Computed values

1. polar orthorhombic (Pca21) HfO$_{2}$ with Ce on 12.5% of the cation sites, (001) epitaxial film, -2% biaxial strain, alloy modeled by one Hf$_{28}$Ce$_{4}$O$_{64}$ SQS: GGA-PBEsol (remark: not checked against measurements) theoretical bandgap (counting any defect levels) 2.1 eV
2. anatase cell of 16 TiO$_{2}$ units with 2 Y and 1 W occupying Ti positions, most stable configuration found, fully relaxed cell, P1 symmetry: DD-PBE0 on r2SCAN+rVV10 geometries (remark: not checked against measurements) theoretical bandgap 3.7 eV
3. heterobilayer of HfSSe over ZrS$_{2}$, stacked AbC BaC, with atomic planes S, Hf, Se from the bottom up in the upper layer, stacking notation starts at the bottom, capitals mark anions, common in-plane lattice imposed on the layers: r2SCAN+rVV10 (remark: not checked against measurements) theoretical bandgap 0.8 eV